Computed values

At the r²SCAN level, La<sub>2</sub>Au in Pnma shows a modulus of elasticity in shear of 15 GPa and an E-modulus of 40 GPa.

At the r²SCAN level, Pt<sub>31</sub>WS<sub>32</sub> in Imm2 shows a modulus of elasticity in shear of 34 GPa and an E-modulus of 95 GPa.

At the r2SCAN+rVV10 level, CaGe<sub>2</sub>Cl<sub>6</sub> in P2<sub>1</sub>/c shows a modulus of elasticity in shear of 8 GPa and an E-modulus of 21 GPa.

According to r2SCAN+rVV10, NdBiO<sub>2</sub>Cl<sub>2</sub> in P4mm has a modulus of elasticity in shear of 41 GPa and an E-modulus of 104 GPa.

According to r²SCAN, BaMn<sub>3</sub>O<sub>6</sub> in C2/m has a modulus of elasticity in shear of 74 GPa and an E-modulus of 189 GPa.

According to r2SCAN+rVV10, YCCl in C2/m has a modulus of elasticity in shear of 19 GPa and an E-modulus of 49 GPa.

At the r²SCAN level, Ti3Se4 in C2/m shows a modulus of elasticity in shear of 43 GPa and an E-modulus of 107 GPa.

According to r²SCAN, TaFeSi<sub>2</sub> in Immm has a modulus of elasticity in shear of 132 GPa and an E-modulus of 328 GPa.

At the r2SCAN+U level, LuCu<sub>4</sub>Al<sub>7</sub>O<sub>16</sub> in P2/m shows a modulus of elasticity in shear of 77 GPa and an E-modulus of 203 GPa.

According to r²SCAN, YNiBC in P4/nmm has a modulus of elasticity in shear of 94 GPa and an E-modulus of 239 GPa.

According to r²SCAN, Sc<sub>4</sub>PS<sub>3</sub> in I4/mmm has a modulus of elasticity in shear of 66 GPa and an E-modulus of 163 GPa.

According to r²SCAN, kagome Fe<sub>3</sub>Sn<sub>2</sub> has a modulus of elasticity in shear of 43 GPa and an E-modulus of 110 GPa.

At the r²SCAN level, PdAs<sub>2</sub>O<sub>6</sub> in P-31m shows a modulus of elasticity in shear of 86 GPa and an E-modulus of 220 GPa.

At the r²SCAN level, Y<sub>5</sub>Sn<sub>4</sub> in Cmce shows a modulus of elasticity in shear of 29 GPa and an E-modulus of 75 GPa.

According to r2SCAN+rVV10, Ni<sub>2</sub>Te in P-3m1 has a modulus of elasticity in shear of 20 GPa and an E-modulus of 53 GPa.

At the r2SCAN+rVV10 level, Nb<sub>4</sub>SiTe<sub>4</sub> in Pbam shows a modulus of elasticity in shear of 20 GPa and an E-modulus of 48 GPa.

At the r2SCAN+rVV10 level, BaSrZrSnO<sub>6</sub> in F-43m shows a modulus of elasticity in shear of 101 GPa and an E-modulus of 252 GPa.

According to r²SCAN, V2Sb in Pmmn has a modulus of elasticity in shear of 45 GPa and an E-modulus of 115 GPa.

According to r2SCAN+D4, La<sub>4</sub>Se<sub>7</sub>S in P1 has a modulus of elasticity in shear of 38 GPa and an E-modulus of 96 GPa.

According to r2SCAN+U, TbMnO<sub>4</sub> in I4<sub>1</sub>/amd has a modulus of elasticity in shear of 51 GPa and an E-modulus of 137 GPa.

At the r²SCAN level, Tm<sub>2</sub>Cu<sub>2</sub>Hg in P4/mbm shows a modulus of elasticity in shear of 32 GPa and an E-modulus of 86 GPa.

At the r2SCAN+rVV10 level, Zr<sub>2</sub>TiO<sub>6</sub> in P4<sub>2</sub>/mnm shows a modulus of elasticity in shear of 104 GPa and an E-modulus of 270 GPa.

According to r2SCAN+rVV10, Ba<sub>5</sub>(AsO<sub>4</sub>)<sub>3</sub>F in P6<sub>3</sub>/m has a modulus of elasticity in shear of 29 GPa and an E-modulus of 76 GPa.

According to r2SCAN+rVV10, Nd<sub>2</sub>PdTe<sub>3</sub> in Pnma has a modulus of elasticity in shear of 27 GPa and an E-modulus of 71 GPa.

At the r²SCAN level, AuCu3-type YIn<sub>3</sub> in Pm-3m shows a modulus of elasticity in shear of 26 GPa and an E-modulus of 68 GPa.

According to r2SCAN+rVV10, Ca2PbSnTe4 in P4/mmm has a modulus of elasticity in shear of 26 GPa and an E-modulus of 65 GPa.

At the r2SCAN+rVV10 level, TlO(CH<sub>4</sub>N<sub>2</sub>)(CH<sub>4</sub>PO<sub>3</sub>N<sub>2</sub>)(CH<sub>5</sub>PO<sub>3</sub>N<sub>2</sub>)<sub>2</sub>(OH)<sub>2</sub> in P1 shows a modulus of elasticity in shear of 10 GPa and an E-modulus of 27 GPa.

According to r²SCAN, ZrTaC in Pnma has a modulus of elasticity in shear of 125 GPa and an E-modulus of 309 GPa.

At the r²SCAN level, ScNiB<sub>2</sub> in Pnma shows a modulus of elasticity in shear of 119 GPa and an E-modulus of 293 GPa.

At the r²SCAN level, Hg<sub>2</sub>CdTe<sub>2</sub>Se in P3m1 shows a modulus of elasticity in shear of 14 GPa and an E-modulus of 38 GPa.

At the r²SCAN level, NiAs-type VP in P63/mmc shows a modulus of elasticity in shear of 111 GPa and an E-modulus of 255 GPa.

According to r²SCAN, NiGa<sub>7</sub>Si<sub>8</sub>O<sub>28</sub> in P1 has a modulus of elasticity in shear of 70 GPa and an E-modulus of 177 GPa.